First-principles data

crystal & space group & case & functional & remark & result \\
\hline
Ca2RhGaN & No. 123 & - & PBEsol & - & bulk elastic modulus 82 GPa \\
MnTiF6 & Fm-3m & -1% uniaxial strain along [111] & r²SCAN & - & maximum spin magnetic moment on a single atom 4.402 μ_B; strain energy per atom 0.200 meV atom⁻¹; axial stress under uniaxial loading (tensile positive) -0.408 GPa \\
La2PtPd & No. 225 & - & PBEsol & without LO-TO splitting & highest optical phonon frequency at Γ 105 cm^-1 \\
CsRbBr2F2 & No. 107 & - & r²SCAN & doubtful & hole conductivity effective mass (directional harmonic mean) 2.533 mₑ \\